P63/mmc MoTe2(0001) on R-3m KLaO2(0001) by r²SCAN+rVV10 with HSE06 band edges -> valence-band edge of MoTe2 above that of KLaO2 -0.164 eV, conduction-band edge of MoTe2 above that of KLaO2 -4.08 eV
Fm-3m CaSe(100) on F-43m GaAs(110) by r²SCAN+rVV10 with HSE06 band edges -> valence-band edge of CaSe above that of GaAs -0.00249 eV, conduction-band edge of CaSe above that of GaAs 1.54 eV
cubic MgS(100) covered by cubic AlSb(110), lattice match 2 by r²SCAN+rVV10 with HSE06 band edges -> valence-band edge of AlSb above that of MgS 2.28 eV, conduction-band edge of AlSb above that of MgS 0.00401 eV
Pmn21 Cu2HgSiS4(010) on Cmcm CaPtO3(010) by r²SCAN+rVV10 with HSE06 band edges -> valence-band edge of Cu2HgSiS4 above that of CaPtO3 -0.0382 eV, conduction-band edge of Cu2HgSiS4 above that of CaPtO3 -1.51 eV
tetragonal CuGaSe2(110) covered by cubic Li2Te(110) by r²SCAN+rVV10 with HSE06 band edges -> valence-band edge of Li2Te above that of CuGaSe2 -0.415 eV, conduction-band edge of Li2Te above that of CuGaSe2 1.14 eV
monoclinic Ag2SiS3(001) covered by orthorhombic TlI(001) by r²SCAN+rVV10 with HSE06 band edges -> valence-band edge of TlI above that of Ag2SiS3 0.0688 eV, conduction-band edge of TlI above that of Ag2SiS3 -0.189 eV
cubic NaI(110) covered by cubic Mg2Si(110), lattice match 2 by r²SCAN+rVV10 with HSE06 band edges -> valence-band edge of Mg2Si above that of NaI 2.83 eV, conduction-band edge of Mg2Si above that of NaI -1.10 eV
tetragonal ZrO2(100) covered by orthorhombic Ca2GeO4(010) by r²SCAN+rVV10 with HSE06 band edges -> valence-band edge of Ca2GeO4 above that of ZrO2 -0.178 eV, conduction-band edge of Ca2GeO4 above that of ZrO2 -0.418 eV
rhombohedral Ca2PI(0001) covered by tetragonal CaCrO4(100) by r²SCAN+rVV10 with HSE06 band edges -> valence-band edge of CaCrO4 above that of Ca2PI -2.90 eV, conduction-band edge of CaCrO4 above that of Ca2PI -1.66 eV
I-42m NiSi3P4(100) on I4/mmm CsAuCl3(001) by r²SCAN+rVV10 with HSE06 band edges -> valence-band edge of NiSi3P4 above that of CsAuCl3 0.111 eV, conduction-band edge of NiSi3P4 above that of CsAuCl3 0.184 eV
tetragonal MnF2(100) covered by cubic ZnSe(110) by r²SCAN+rVV10 with HSE06 band edges -> valence-band edge of ZnSe above that of MnF2 1.14 eV, conduction-band edge of ZnSe above that of MnF2 -1.33 eV
cubic Si(100) covered by rhombohedral RbTbSe2(10-11) by r²SCAN+rVV10 with HSE06 band edges (remark: 4f levels left out) -> valence-band edge of RbTbSe2 above that of Si -1.09 eV, conduction-band edge of RbTbSe2 above that of Si 0.332 eV
orthorhombic Cs2Se3(110) covered by tetragonal Ba2ZrS4(110) by r²SCAN+rVV10 with HSE06 band edges -> valence-band edge of Ba2ZrS4 above that of Cs2Se3 -0.950 eV, conduction-band edge of Ba2ZrS4 above that of Cs2Se3 -1.23 eV
Cmcm Sr3Sn2O7(100) on Pm-3m SrTiO3(110), fit 2 by r²SCAN+rVV10 with HSE06 band edges -> valence-band edge of Sr3Sn2O7 above that of SrTiO3 -0.815 eV, conduction-band edge of Sr3Sn2O7 above that of SrTiO3 -0.0203 eV
tetragonal KN3(100) covered by monoclinic MnPS3(001) by r²SCAN+rVV10 with HSE06 band edges -> valence-band edge of MnPS3 above that of KN3 -0.540 eV, conduction-band edge of MnPS3 above that of KN3 -3.07 eV
tetragonal CuGaS2(101) covered by cubic Ba2MgWO6(110) by r²SCAN+rVV10 with HSE06 band edges -> valence-band edge of Ba2MgWO6 above that of CuGaS2 -3.02 eV, conduction-band edge of Ba2MgWO6 above that of CuGaS2 -0.912 eV
hexagonal MoS2(0001) covered by cubic LaN(100) by r²SCAN+rVV10 with HSE06 band edges -> valence-band edge of LaN above that of MoS2 0.623 eV, conduction-band edge of LaN above that of MoS2 -0.181 eV
Pnma BiCuS2(001) on Pm-3m CsAu(100) by r²SCAN+rVV10 with HSE06 band edges -> valence-band edge of BiCuS2 above that of CsAu -0.762 eV, conduction-band edge of BiCuS2 above that of CsAu -0.631 eV
Fd-3m CoAl2O4(110) on Pm-3m BaSnO3(110), fit 2 by r²SCAN+rVV10 with HSE06 band edges -> valence-band edge of CoAl2O4 above that of BaSnO3 1.25 eV, conduction-band edge of CoAl2O4 above that of BaSnO3 3.76 eV
orthorhombic P(010) covered by tetragonal Tb2O2Te(101) by r²SCAN+rVV10 with HSE06 band edges (remark: 4f levels left out) -> valence-band edge of Tb2O2Te above that of P 0.222 eV, conduction-band edge of Tb2O2Te above that of P 1.59 eV
orthorhombic LiB3O5(100) covered by cubic Si(110) by r²SCAN+rVV10 with HSE06 band edges -> valence-band edge of Si above that of LiB3O5 5.20 eV, conduction-band edge of Si above that of LiB3O5 -2.10 eV
tetragonal Pb2ZrTiO6(100) [perovskite (110)] covered by tetragonal CuAlS2(101) by r²SCAN+rVV10 with HSE06 band edges -> valence-band edge of CuAlS2 above that of Pb2ZrTiO6 1.73 eV
tetragonal CaGeN2(100) covered by orthorhombic Sc2S3(001) by r²SCAN+rVV10 with HSE06 band edges -> valence-band edge of Sc2S3 above that of CaGeN2 0.373 eV, conduction-band edge of Sc2S3 above that of CaGeN2 -1.70 eV
rhombohedral RbTbSe2(0001) covered by orthorhombic Ba2ZnSb2(010) by r²SCAN+rVV10 with HSE06 band edges (remark: 4f levels left out) -> valence-band edge of Ba2ZnSb2 above that of RbTbSe2 -0.372 eV, conduction-band edge of Ba2ZnSb2 above that of RbTbSe2 -2.30 eV